[HSE03] CaMg5La4 [P4/mmm, tetragonal], (110) facet, 11.1 Å film (remark: doubtful: it includes the strain energy of another functional's geometry): specific surface energy = 0.8 J/m²
[PBEsol+DMFT] TiNbCo4Ag2 [P-4m2, tetragonal]: largest persistent d-electron local moment in the paramagnet = 0.330 μ_B, largest instantaneous d-shell moment m_inst = 1.767 μ_B
[r2SCAN+SOC] Ir2Rh9Pt [P4/mmm, tetragonal]: D(E) averaged from about 0.4 eV below to about 0.4 eV above E_F = 1.249 states/eV per atom
[DFT-PBEsol] LiBeN [P21/c, monoclinic], (001) facet, 11.8 Å film: EA = 3.5 eV
[DFT-r2SCAN] ordered In0.6Ga0.4As [C2, monoclinic], (100) facet, 9.4 Å film: specific surface energy = 1.0 J/m²
[DFT-HSE06] TiSi5C6 [R3, rhombohedral]: calculated widest gap in the density of states around E_F = 2.742 eV, calculated occupied-unoccupied gap = 2.742 eV
[DSH] CaLaAsSe [R3m, rhombohedral]: calculated widest gap in the density of states around E_F = 1.518 eV, calculated occupied-unoccupied gap = 1.518 eV
[DFT-PBEsol] CaRh2Al2 [P4/nmm, tetragonal], (100) facet, 4.3 Å film: calculated band gap = 0.0 eV